Y-substituted wurtzite Al0.67Sc0.33N (8.33% cation-site substitution), (0001) film at -1% biaxial strain, one quasi-random Al28Sc16Y4N48 cell by PBEsol (remark: not checked against measurements) -> c-axis longitudinal speed of sound under open-circuit conditions 8.14 km/s
Er-substituted wurtzite AlN (41.7% cation-site substitution), stress-free, one quasi-random Al28Er20N48 cell by PBEsol -> c-axis longitudinal speed of sound under open-circuit conditions 5.96 km/s
AlN (wurtzite), Ca content 4.17% and Ta content 2.08% of cation sites, stress-free, one quasi-random Al45Ca2TaN48 cell by LDA -> c-axis longitudinal speed of sound under open-circuit conditions 10.08 km/s
wurtzite Al0.75Sc0.25N with Lu on 4.17% of the cation sites, stress-free, one quasi-random Al34Sc12Lu2N48 cell by LDA -> c-axis longitudinal speed of sound under open-circuit conditions 8.47 km/s
AlN (wurtzite), Zn content 6.25% and Mo content 2.08% of cation sites, stress-free, one quasi-random Al44Zn3MoN48 cell by PBEsol -> c-axis longitudinal speed of sound under open-circuit conditions 9.98 km/s
wurtzite Al0.67Sc0.33N with La on 16.7% of the cation sites, (0001) film at 0% biaxial strain, one quasi-random Al24Sc16La8N48 cell by LDA (remark: not checked against measurements) -> c-axis longitudinal speed of sound under open-circuit conditions 7.17 km/s
B-substituted wurtzite GaN (4.17% cation-site substitution), (0001) film at +1% biaxial strain, one quasi-random Ga46B2N48 cell by PBEsol (remark: not checked against measurements) -> c-axis longitudinal speed of sound under open-circuit conditions 7.96 km/s
wurtzite GaN with Lu on 16.7% of the cation sites, stress-free, one quasi-random Ga40Lu8N48 cell by PBEsol (remark: not checked against measurements) -> c-axis longitudinal speed of sound under open-circuit conditions 6.50 km/s